{"compound": "tetragonal ZrVCu₂Ge₄", "space_group": "No. 99", "method": "DFT (r2SCAN)", "density of states within about 0.2 eV of the Fermi level [states/eV per atom]": 0.243, "shear modulus (Hill average) [GPa]": 83.24, "Young's modulus (Hill average) [GPa]": 206.7, "elastic constant C11 [GPa]": 234.3, "elastic constant C12 [GPa]": 87.99, "elastic constant C13 [GPa]": 89.46}